Calculated properties

CuTaO3 (R-3c), at 6 GPa / GGA-PBEsol (remark: doubtful) / c-axis lattice parameter 14.03 Å
GaInPSb (R3m) / PET-OMat-S (machine-learned potential) / mean atomic volume 28.4 Å^3/atom
hcp Cu, -1% (0001) biaxial strain / GFN1-xTB (tight binding) / softest optical mode frequency at q = 0 (negative if unstable) 61.93 cm-1
Mo₄SSe₇ (P3m1), +0.5% (0001) biaxial strain / PBE+D3(BJ) / strain component in the direction normal to (0001) -0.195 %
VWHfC₃ (P3̄m1), under 15 GPa pressure / r²SCAN / average DOS within approximately ±0.4 eV of the Fermi level 0.384 states/eV per atom
CdHgZnTe3 (Imm2), -1.5% biaxial strain in the (001) plane / r²SCAN / longest Te–neighbour distance in the first coordination sphere 2.825 Å / strain component in the direction normal to (001) 1.878 %
Mo₂SSe₃, atomically thin sheet / GGA-PBEsol / calculated band gap 1.60 eV
V₂WNbO₈ (P2/m), uniaxial [100] strain of +1.5% / GGA-PBEsol / average DOS within approximately ±0.4 eV of the Fermi level 0.506 states/eV per atom / spin polarization near EF 65.89 % / maximum local spin moment 1.603 μB
Al₄PtCo₂Ru (Cmmm), (001) biaxial strain, ε∥ = -1.5%, ε⊥ = 0 / revPBE / average DOS within approximately ±0.2 eV of the Fermi level 0.332 states/eV per atom
VCoAg (Imm2), +3% biaxial strain in the (001) plane / GGA-PBE (remark: doubtful) / longest Co–neighbour distance in the first coordination sphere 2.433 Å / strain component in the direction normal to (001) -3.486 %
InCaNH₂ (P6̄m2) / PBE+D3(BJ) / hole conductivity effective mass (directional harmonic mean) 1.784 m_0
SnSi₄C₅ (P3m1) / MACE-MPA-0 (machine-learned potential) / C44 101.8 GPa